Formula, Case, Method, Remark, Result
polar Pca2₁ HfO₂ containing Ba on 3.12% of cation sites together with compensating O-site vacancies on 1.56% of O sites, "(001) film at 0% biaxial strain, one quasi-random Hf31BaO63 cell", GGA-PBEsol, not checked against measurements, mean static permittivity (at fixed strain) 22.6; static permittivity normal to the film (at fixed strain) 23.2; mean optical permittivity 5.11; static permittivity along the long axis a (at fixed strain) 20.5; static permittivity along b (at fixed strain) 24.2; static permittivity along the polar axis c (at fixed strain) 23.2
polar orthorhombic (Pca21) Hf0.75Zr0.25O2 with Sr on 6.25% of the cation sites and compensating vacancies on 3.12% of the O sites, "stress-free, one quasi-random Hf23Zr7Sr2O62 cell", HSE, -, mean static permittivity (at fixed strain) 22.2; static permittivity along the long axis a (at fixed strain) 20.4; static permittivity along b (at fixed strain) 22.3; static permittivity along the polar axis c (at fixed strain) 23.8
Li-doped monoclinic ZrO₂ (P21/c) with Li on 6.25% of cation sites and charge-compensating vacancies on 4.69% of O sites, "stress-free, one quasi-random Zr30Li2O61 cell", DFT-LDA, -, mean static permittivity (at fixed strain) 18.4; lowest principal static permittivity (at fixed strain) 16.0; middle principal static permittivity (at fixed strain) 19.1; highest principal static permittivity (at fixed strain) 20.1
polar Pca2₁ HfO₂ containing Be on 3.12% of cation sites together with compensating O-site vacancies on 1.56% of O sites, "(001) film at 0% biaxial strain, one quasi-random Hf31BeO63 cell", GGA-PBEsol, not checked against measurements, mean static permittivity (at fixed strain) 22.4; static permittivity normal to the film (at fixed strain) 23.1; mean optical permittivity 5.05; static permittivity along the long axis a (at fixed strain) 19.7; static permittivity along b (at fixed strain) 24.5; static permittivity along the polar axis c (at fixed strain) 23.1
rutile TiO₂ with 1 Ti replaced by Al and 1 O by F in a supercell of 8 formula units, "lowest arrangement found, (110) film clamped to the lattice of MoO2, space group P1, the ideal rutile cell's axes a ≤ b, single domain at 0 K and fixed strain", GGA-PBEsol, "the same calculation in r2SCAN+rVV10 missed its lab check; the cell is polar, so this may be a frozen ferroelectric's response; undoped rutile TiO2 comes out much too soft", mean static permittivity 58.7; static permittivity normal to the film 54.9; static permittivity along a 45.8; static permittivity along b 51.0; static permittivity along c 79.3
tetragonal (P42/nmc) ZrO₂:Sr with Sr at a cation-site fraction of 3.12% and compensating V_O at an O-site fraction of 1.56%, "clamped to the polar phase's (111) plane at +2% biaxial strain, in its own lowest orientation, one quasi-random Zr31SrO63 cell", r²SCAN, "the same calculation in r2SCAN+rVV10 missed its lab check; the tetragonal cell is distorted, and is tetragonal only on average", "mean static permittivity (at fixed strain) 32.3; static permittivity normal to the film (at fixed strain, with its fourfold axis at about 55° to the film's normal) 29.6; lowest principal static permittivity (at fixed strain) 22.2; middle principal static permittivity (at fixed strain) 33.9; highest principal static permittivity (at fixed strain) 40.7"
tetragonal P42/nmc ZrO₂ with Gd substituting 12.5% of the cation sites and F substituting 6.25% of the anion sites, "stress-free, one quasi-random Zr28Gd4O60F4 cell", r²SCAN, "the same calculation in r2SCAN+rVV10 missed its lab check; the tetragonal cell is distorted, and is tetragonal only on average", mean static permittivity (at fixed strain) 43.6; lowest principal static permittivity (at fixed strain) 21.0; middle principal static permittivity (at fixed strain) 51.4; highest principal static permittivity (at fixed strain) 58.5
polar orthorhombic (Pca21) ZrO2 with La on 6.25% of the cation sites and compensating vacancies on 1.56% of the O sites, "(001) film at -3% biaxial strain, one quasi-random Zr30La2O63 cell", r2SCAN+rVV10, not checked against measurements, mean static permittivity (at fixed strain) 24.5; static permittivity normal to the film (at fixed strain) 28.7; mean optical permittivity 5.05; static permittivity along the long axis a (at fixed strain) 20.6; static permittivity along b (at fixed strain) 24.3; static permittivity along the polar axis c (at fixed strain) 28.7